According to HISS, a (V_O + 2H) defect near the interface of orthorhombic Hf0.5Zr0.5O2(100) on an amorphous SiO2 layer (1.8 Å into the orthorhombic Hf0.5Zr0.5O2 from interface 1) (remark: one site in one model; the defect moves or rebonds away from this site; the passivant doesn't stay bonded at the defect; not checked against measurements) has a binding energy (positive if bound) relative to 2 free H atoms (Fermi level at the VBM of orthorhombic Hf0.5Zr0.5O2) of 11.50 eV and a binding energy (positive if bound) relative to 2 free H atoms (Fermi level at mid-gap of orthorhombic Hf0.5Zr0.5O2) of 5.05 eV.